First-principles data

Crystal  System  Theory  Remark  Result
amorphous SiO<sub>2</sub> with 4.1 OH/nm²  reaction CCTBA → Co2(CO)5(C6H10)* + CO (CCTBA = dicobalt hexacarbonyl tert-butylacetylene), simulation cell cross-section 1.45 nm²  rev-vdW-DF2//r²SCAN+rVV10  r2SCAN+rVV10 missed its lab check on barriers; an approximate top, which may be no true saddle; an unconfirmed saddle; one patch of a glass that a learned potential made; the saddle may be that of another motion; the slab has a lower form  apparent activation energy relative to the separated reactants 0.68 eV
bare Mo(110)  (tert-butylimido)tris(dimethylamido)tantalum adsorbed on a full inhibitor layer of aniline (bound by aniline → C6H6N* + ½ H2; 2.6 per nm²), 1.54 nm² cell  r²SCAN+rVV10  -  closest-contact distance r<sub>min</sub> from adsorbate H to inhibitor H 2.06 Å; height of the precursor's Ta relative to the undisturbed layer's topmost non-H atom 3.9 Å; Bader charge of the adsorbate -0.01 e
clean Cu(111)  reaction [C6H13S]* + Ru(tmm)(CO)3 → [C6H13S]Ru(tmm)(CO)2* + CO (Ru(tmm)(CO)3 = tricarbonyl(trimethylenemethane)ruthenium) at a full inhibitor layer of hexanethiol (bound by HexSH → C6H13S* + ½ H2; 6.1 per nm²), 1.48 nm² supercell, gas pressure 10 Pa  transition-state theory on optB88-vdW//r²SCAN+rVV10  not checked against measurements; a structure isn't fully relaxed; from a constrained structure, not a true saddle; its electronic state is in doubt; the final products' energy is unknown; with estimated vibrations  lg(r<sub>net</sub> / s⁻¹) per site, competing pathways excluded, T = 150 °C -112.8; lg(r<sub>net</sub> / s⁻¹) per site, competing pathways excluded, T = 250 °C -91.4; lg(r<sub>net</sub> / s⁻¹) per site, competing pathways excluded, T = 350 °C -76.9
amorphous HfO2 with 6.7 OH per nm²  reaction O-H* + MoO2Cl2 → O-MoO2Cl* + HCl at a full inhibitor layer of bis(dimethylamino)dimethylsilane (bound by SiMe2(NMe2)2 + H* → SiC4H12N* + C2H7N; 1.7 per nm²), less one molecule per cell,, 1.19 nm² cell  optB88-vdW//r²SCAN+rVV10  not checked against measurements; one patch of a glass that a learned potential made  final-state energy with products adsorbed, relative to reactants at infinite separation -1.14 eV; energy of the separated products relative to the separated reactants -0.57 eV
amorphous Si3N4 with 4.3 NH2 and 4.3 NH per nm²  reaction Ru(acac)2(CO)2 → RuC12H14O6* (in which the surface's Si-N bond parts; Ru(acac)2(CO)2 = bis(acetylacetonato)dicarbonylruthenium), 2.33 nm² cell  optB88-vdW//r²SCAN+rVV10  not checked against measurements; its edge-sharing tetrahedra may be unusually reactive; one patch of a glass that a learned potential made; the slab has a lower form  final-state energy with products adsorbed, relative to reactants at infinite separation -1.05 eV
(110)-oriented silicon terminated with one hydrogen per topmost surface atom  (cyclopentadienyl)tris(dimethylamido)hafnium adsorbed, simulation cell cross-section 1.25 nm²  r²SCAN+rVV10  -  change in surface dipole moment per simulation cell upon adsorption (positive when its positive end faces outward) 0.11 e Å; ΔE<sub>ZPE</sub> of adsorption 0.02 eV; ΔS<sub>ads</sub> (harmonic, 250 °C, 1 bar) -213 J/(mol K)
NH<sub>2</sub>/OH/NH-terminated amorphous Si<sub>2</sub>N<sub>2</sub>O (1.7, 3.4 and 3.4 groups/nm², respectively)  reaction N-H* + MoCl5 → N-MoCl4* + HCl, 1.18 nm² supercell, gas pressure 10 Pa  transition-state theory on HSE06-D3(BJ)//r²SCAN+rVV10  not checked against measurements; its edge-sharing tetrahedra may be unusually reactive; one patch of a glass that a learned potential made; the adsorbed by-product has given its proton to another atom; the slab has a lower form; with estimated vibrations  Arrhenius activation energy for desorption of the gaseous product at 250 °C 0.84 eV; log10 of the rate coefficient for desorption of the gaseous product in s⁻¹ at 250 °C 4.9
bare W(110)  reaction MoO2(acac)2 → C10H13MoO6* + H* (by C-H scission; MoO2(acac)2 = bis(acetylacetonato)dioxomolybdenum) at a full inhibitor layer of acetic acid (bound by AcOH → C2H3O2* + ½ H2; 7.4 per nm²), 1.48 nm² cell, gas at 10 Pa  transition-state theory on r²SCAN+rVV10  not checked against measurements; from a constrained structure, not a true saddle; the final products' energy is unknown; the inhibitors move aside, over an unknown barrier; with estimated vibrations  lg(r<sub>net</sub> / s⁻¹) per site, competing pathways excluded, T = 150 °C -39.5; lg(r<sub>net</sub> / s⁻¹) per site, competing pathways excluded, T = 250 °C -33.1; lg(r<sub>net</sub> / s⁻¹) per site, competing pathways excluded, T = 350 °C -28.8
bare TiN(100)  reaction Mo(CO)6 → Mo(CO)5* + CO* at a full inhibitor layer of butylamine (bound by BuNH2 → C4H10N* + ½ H2; 5.6 per nm²), 1.78 nm² cell, gas at 10 Pa  transition-state theory on optB88-vdW//r²SCAN+rVV10  not checked against measurements; from a constrained structure, not a true saddle; its electronic state is in doubt; with estimated vibrations  log10 of the first-order rate constant for reaction of the adsorbed species, in s⁻¹, at 250 °C -29.0
hydroxylated monoclinic ZrO<sub>2</sub> (-111) surface with a bridging OH density of 4.5 nm⁻²  tetrakis(dimethylamido)hafnium adsorbed on a full inhibitor layer of acetylacetone (enol) (bound by Hacac + OH* → C5H7O2* + H2O; 3.0 per nm²), less one molecule per cell,, simulation cell cross-section 1.33 nm²  HSE06-D3(BJ)//r²SCAN+rVV10  not checked against measurements; the reference layer relaxed to a lower form  adsorption energy of the intact molecule, negative when bound -1.21 eV
Ru(0001) with O adatoms occupying 25% of the hcp hollow sites in a (2×2) array  reaction Hf(NMe2)4 → C8H23HfN4* + H* (by C-H scission, on the surface's metal atoms; Hf(NMe2)4 = tetrakis(dimethylamido)hafnium) at a full inhibitor layer of (dimethylamino)trimethylsilane (bound by SiMe3(NMe2) → SiC3H9* + C2H6N*; 1.1 per nm²), less one molecule per cell,, simulation cell cross-section 1.76 nm²  r²SCAN+rVV10  -  d(C–H) of the reacting pair at the TS 1.33 Å; d(H–Ru) of the reacting pair at the TS 1.79 Å; d(C–Ru) of the reacting pair at the TS 2.29 Å
a-MoO<sub>3</sub> with 4.1 OH/nm² (Mo native oxide model)  reaction MoCp2H2 → MoH(C5H5)2* + H* (MoCp2H2 = bis(cyclopentadienyl)dihydridomolybdenum), simulation cell cross-section 1.46 nm²  r²SCAN+rVV10  one patch of a glass that a learned potential made  zero-point energy correction to the transition-state energy relative to the separated reactants 0.06 eV
bare cubic TaN(100), distorted  reaction Mo(C6H6)2 → Mo(C6H6)* + C6H6*, 1.54 nm² cell  r²SCAN+rVV10  this method missed its lab check on barriers; a lower, reacted state exists; a structure isn't fully relaxed; from a constrained structure, not a true saddle; the ideal slab's distortion is peculiar to this cell  activation barrier from the adsorbed state 0.00 eV
amorphous Al<sub>2</sub>O<sub>3</sub> with 7.2 OH/nm²  reaction O-H* + MoF6 → O-MoF5* + HF at a full inhibitor layer of bis(dimethylamino)dimethylsilane (bound by SiMe2(NMe2)2 + H* → SiC4H12N* + C2H7N; 1.8 per nm²), simulation cell cross-section 1.11 nm²  rev-vdW-DF2//r²SCAN+rVV10  not checked against measurements; one patch of a glass that a learned potential made; the slab has a lower form; the top may be a constrained point on the way into the layer  shift of the transition-state energy by the inhibitor, inhibited less uninhibited surface, each at its best site 0.52 eV
bare Co(0001)  dicarbonyl(cyclopentadienyl)(ethyl)ruthenium adsorbed, 0.84 nm² cell  r²SCAN+rVV10  -  closest approach of the molecule's C to any surface Co atom 1.84 Å; closest approach of the molecule's Ru to any surface Co atom 2.67 Å; closest approach of the molecule's O to any surface Co atom 2.10 Å; max. Δd/d<sub>0</sub> of the molecule's C-O bonds on adsorption 9 %; Bader charge of the adsorbate -1.07 e
native oxide of Co metal (wurtzite CoO(0001) model, 5.7 bridging OH groups per nm²)  reaction MoO2Cl2 → MoO2Cl* + Cl* at a full inhibitor layer of acetylacetone (enol) (bound by Hacac + OH* → C5H7O2* + H2O; 2.8 per nm²), less one molecule per cell,, simulation cell cross-section 1.40 nm²  rev-vdW-DF2//r²SCAN+rVV10  not checked against measurements; this method nearly closes the oxide's gap  final-state energy with products adsorbed, relative to reactants at infinite separation -2.51 eV